Calculated properties

Compound, Space group, Method, Remark, Result
Li2IrIn, F-43m, PBEsol + Boltzmann transport with electron-phonon scattering, the same calculation in r2SCAN missed its lab check, "phonon-limited resistivity at 295 K 7.39 μΩ cm; electron mean free path at 295 K, as ρλ over the phonon-limited resistivity 15.3 nm"
L12 LaSn3, "Pm-3m, #221", RPBE + Boltzmann transport with electron-phonon scattering, the same calculation in r2SCAN missed its lab check, "phonon-limited resistivity at 295 K 24.1 μΩ cm; electron mean free path at 295 K, as ρλ over the phonon-limited resistivity 4.13 nm"
L12 Al3Zr, -, PBEsol + Boltzmann transport, the same calculation in r2SCAN missed its lab check, phonon-limited resistivity at 295 K 9.11 μΩ cm; phonon-limited resistivity at 373 K 12.0 μΩ cm; phonon-limited resistivity at 673 K 22.8 μΩ cm
ScNi2In, Fm-3m, RPBE + Boltzmann transport, the same calculation in r2SCAN missed its lab check, phonon-limited resistivity at 295 K 15.2 μΩ cm; phonon-limited resistivity at 373 K 19.4 μΩ cm; phonon-limited resistivity at 673 K 35.5 μΩ cm
CsCl-type LiAg, Pm-3m, r2SCAN + Boltzmann transport with electron-phonon scattering, this method missed its lab check, "phonon-limited resistivity at 295 K 7.54 μΩ cm; electron mean free path at 295 K, as ρλ over the phonon-limited resistivity 12.9 nm"
B2 IrAl, "Pm-3m, #221", r2SCAN + Boltzmann transport, this method missed its lab check, phonon-limited resistivity at 295 K 3.15 μΩ cm; phonon-limited resistivity at 373 K 4.15 μΩ cm; phonon-limited resistivity at 673 K 7.70 μΩ cm
tetragonal Pd2Be, "I4/mmm, #139", RPBE + Boltzmann transport with electron-phonon scattering, the same calculation in r2SCAN missed its lab check, "phonon-limited resistivity at 295 K (along a) 3.28 μΩ cm; phonon-limited resistivity at 295 K (along c) 5.37 μΩ cm; phonon-limited resistivity at 295 K (from the conductivity's mean over directions) 3.77 μΩ cm; electron mean free path at 295 K, as ρλ over the phonon-limited resistivity 24.6 nm"
hexagonal Re3N, "P-6m2, #187", PBEsol + Boltzmann transport, the same calculation in r2SCAN missed its lab check, phonon-limited resistivity at 295 K (along a) 15.6 μΩ cm; phonon-limited resistivity at 295 K (along c) 9.61 μΩ cm; phonon-limited resistivity at 295 K (averaged over directions) 12.9 μΩ cm